DFT results

r2SCAN meta-GGA predicts that As substituting for Si (next to 3 Co and 1 Ni) in TaCoNiSi3 (R3m) (1 in 12) has a density of states within about 0.4 eV of the Fermi energy of 0.333 states/eV per atom.
GGA-PBEsol gives V3Mn (Pm-3n, cubic) a density of states within about 0.4 eV of the Fermi energy of 1.103 states/eV per atom.
HSE06 hybrid DFT gives ZrMnGa5 (P4/mmm, tetragonal) a density of states within about 0.4 eV of the Fermi energy of 0.317 states/eV per atom, a spin polarization near the Fermi level of -1.95 % and a maximum site-projected spin moment of 3.365 μB.
GGA-PBEsol gives a neutral Ir vacancy (V_Ir) (next to 12 Ir) in RuIr7 (Fm-3m, cubic) (cell size N_atoms = 32) a density of states within about 0.4 eV of the Fermi energy of 0.962 states/eV per atom.
BEEF-vdW predicts that Hf4Zr3C2N5 (I4mm, tetragonal) has a density of states within about 0.4 eV of the Fermi energy of 0.275 states/eV per atom.
r2SCAN meta-GGA predicts that a neutral Pd vacancy (V_Pd) in PdCuIn4 (I422, tetragonal) (cell size N_atoms = 24) (remark: doubtful) has a density of states within about 0.4 eV of the Fermi energy of 0.371 states/eV per atom.
HSE12s gives a neutral Hf vacancy (V_Hf) (site 3 of 3) in Hf10Ge7 (P-31m, trigonal) (cell size N_atoms = 34) a density of states within about 0.4 eV of the Fermi energy of 0.458 states/eV per atom.
GGA-PBEsol predicts that a neutral N interstitial in Ca4Mg (Cc) (30-atom cell) has a density of states within about 0.4 eV of the Fermi energy of 1.087 states/eV per atom.
HISS gives a neutral native Cu interstitial (Cu_i) in Ag8Cu (P-3m1, trigonal) (cell size N_atoms = 36) a density of states within about 0.4 eV of the Fermi energy of 0.223 states/eV per atom.
GGA-PBEsol gives a Si-on-Al substitution (Si_Al) in ScV2AlO6 (R3, rhombohedral) (1/4 substitution) a density of states within about 0.4 eV of the Fermi energy of 0.448 states/eV per atom, a spin polarization near the Fermi level of 98.45 %, a total spin magnetic moment of the cell of 17 μB and a maximum site-projected spin moment of 1.710 μB.
HSE06 hybrid DFT predicts that an Ag-on-Ni substitution (Ag_Ni) (site 3 of 5) in HfNi12Al3 (P4/mmm, tetragonal) (with 8.33% silver) has a density of states within about 0.4 eV of the Fermi energy of 0.214 states/eV per atom, a spin polarization near the Fermi level of 5.80 %, a total spin magnetic moment of the cell of 2.599 μB and a maximum site-projected spin moment of 0.704 μB.
HSE06 hybrid DFT predicts that a neutral As vacancy (V_As) (next to 3 Al and 3 In) in ordered In0.75Al0.25As (R-3m, rhombohedral) (cell size N_atoms = 32) (remark: doubtful) has a density of states within about 0.4 eV of the Fermi energy of 0.309 states/eV per atom.
r2SCAN meta-GGA gives NbW2S3Te3 (Cm, monoclinic) a density of states within about 0.4 eV of the Fermi energy of 0.323 states/eV per atom.
HSE06 hybrid DFT gives an Au-on-Zn substitution (Au_Zn) in ordered Hf0.5Ti0.5Zn (Fm-3m, cubic) (1/16 substitution) a density of states within about 0.4 eV of the Fermi energy of 0.435 states/eV per atom.
HSE06 hybrid DFT predicts that an Al-on-Ge substitution (Al_Ge) in CaPtGe (P21/c, monoclinic) (with 12.5% aluminum) (remark: doubtful: the average over energy may be far from the value at the Fermi level itself, and can even change the other way) has a density of states within about 0.4 eV of the Fermi energy of 0.208 states/eV per atom.
GGA-PBEsol predicts that a vanadium-on-Ti substitution (site 1 of 3) in Ti5Sn2 (C2/m, monoclinic) (1/20 substitution) has a density of states within about 0.4 eV of the Fermi energy of 1.157 states/eV per atom, a spin polarization near the Fermi level of -1.30 %, a total spin magnetic moment of the cell of 1.818 μB and a maximum site-projected spin moment of 0.730 μB.